DFT results

Within r²SCAN on HSE06 geometries, a Mg dopant on a Si site (Mg_Si) in 4H-silicon carbide (4H polytype, charge -1, spin 1/2, on the quasi-cubic site of Si, about Cs symmetry, nucleus: C with 4 Si at 1.88 to 1.90 Å, 2.88 Å from the atom with the most spin, mean of 2 alike) (remark: in a test radical the isotropic part was over 25% off the all-electron value) is found to have a carbon-13 contact hyperfine coupling of 15.4 MHz and an anisotropic ¹³C HFC A_aniso (A∥ = A_iso + 2A_aniso) of 7.27 MHz.